Calculated properties

At the r2SCAN meta-GGA level, Mn12CP23 (space group P1) (remark: the magnetic order is undecided) shows a largest atom-resolved magnetic moment of 2.73 μB, a μ_0M of 0.00 T, an absolute DOS spin polarization at E_F of 0.00 % and an energy of the lowest non-ferromagnetic order relative to the ferromagnetic state of -79 meV per magnetic atom. According to r2SCAN meta-GGA, the (001) surface of BeGa2SiN4 (space group Pc) (remark: may be polar) has a surface energy γ of 2.63 J m-2. According to r2SCAN meta-GGA, intermetallic CaNi3Zn8 (space group C2) has a density ρ of 7.12 g/cm³, a formation energy with respect to competing phases of 43 meV per atom, an E_coh of 2.55 eV per atom and a DOS at the Fermi level of 0.45 per eV per atom. At the r2SCAN, against HSE06's band edges level, Na on Sr's site in Sr3B2N4 (space group Cmmm) shows an acceptor transition level of the dopant relative to the valence-band maximum of 0.43 eV and a deepest defect level measured from the nearest band edge of 0.43 eV. At the r2SCAN meta-GGA level, Y2AgAuO4 (yttrium silver gold oxide) (space group P-6m2) shows a cell volume per atom of 16.5 Å^3/atom. According to GGA-PBEsol, MgZrN2 (magnesium zirconium nitride) (space group I4_1/amd) has a bulk modulus B of 197 GPa. At the r2SCAN meta-GGA level, the neutral V_{N} defect in Eu2Hf7N11 (europium hafnium nitride) (space group C2/m) (N-rich regime) shows a formation energy of 2.31 eV. At the r2SCAN meta-GGA level, FeNi3 (space group I4/mmm) shows a largest atom-resolved magnetic moment of 3.12 μB, a μ_0M of 1.37 T, an absolute DOS spin polarization at E_F of 72 % and an energy of the lowest non-ferromagnetic order relative to the ferromagnetic state of 81 meV per magnetic atom. In experiments on FeNi3 (Cu3Au (L1_2) type, ordered, Pm-3m), the saturation magnetisation is 1.265 T (298 K). In experiments on FeNi3 (Pm-3m), the ordered moment is 3 μB (for Fe, ordered alloy, approximate value, neutron scattering). At the r2SCAN meta-GGA level, SrNb2O6 (space group P21/c) shows a net spin moment of 0.00 μB per atom. At the HSE06 hybrid DFT level, In8Ga7Al16IrO48 (space group P1) shows a cell volume per atom of 11.5 Å^3/atom. At the r2SCAN+rVV10 level, Li2VS2 (lithium vanadium sulfide) (space group P-3m1) shows a heat of formation of -1.36 eV per atom. At the r2SCAN meta-GGA level, RbLaZnTe3 (rubidium lanthanum zinc telluride) (space group Cmcm) shows a cell volume per atom of 37.7 Å^3/atom. According to HSE06 hybrid DFT, RbSr3Cu11CoO16 (space group Cm) has a heat of formation of -1.18 eV per atom. According to r2SCAN+rVV10, Mn4Fe(OH)10F9·2H2O (space group P1) has a bulk modulus B of 42 GPa. At the r2SCAN meta-GGA level, the (111) surface of intermetallic ThPt3 (space group Pm-3m) shows a work function φ of 4.12 eV. At the r2SCAN+rVV10 level, the (11-1) surface of Cd30SnSe21S11 (space group Cm) shows a surface energy γ of 0.52 J m-2. According to r2SCAN meta-GGA, the (111) surface of intermetallic Au3In7 (space group Im-3m) has a surface energy γ of 0.47 J m-2. According to r2SCAN meta-GGA, Hf5TaN6 (hafnium tantalum nitride) (space group C2/m) has a net spin moment of 0.00 μB per atom. At the r2SCAN meta-GGA level, Cs3Ta2As4O12Cl (space group P-1) shows a bulk modulus B of 22 GPa. According to r2SCAN (on a learned potential's structures, which DFT didn't relax again where its forces were small, with any size correction from that potential's own relaxations), thortveitite-type indium disilicate has an interstitial Cu migration barrier along the lowest-energy path of 0.63 eV. At the r2SCAN+rVV10 level, Na2GeS3 (space group P21/c) shows a theoretical E_g of 3.04 eV. At the r2SCAN meta-GGA level, CsRh5IrAl4Te2 (space group Pmmm) shows a G of 51 GPa and a Young's modulus of elasticity of 124 GPa. At the G0W0@r2SCAN (with r2SCAN's spin-orbit coupling added) level, BaCaAlTaO6 (space group F-43m) shows a theoretical G0W0+SOC direct band gap of 5.74 eV and a theoretical offset of the smallest direct gap above the band gap in G0W0 with SOC of 0.00 eV. At the r2SCAN meta-GGA level, intermetallic SrCaSn (space group Pnma) shows a heat of formation of -0.81 eV per atom.